Computed values

Calculations on TaTeS (P2/m) with vdW-DF3-opt2 yield a ΔHf of -0.7 eV per atom.